{"formula": "ScIr3Si7", "sg": "R-3c", "xc": "r²SCAN", "density of Ir d states at the Fermi level [per eV per Ir atom]": 0.0284}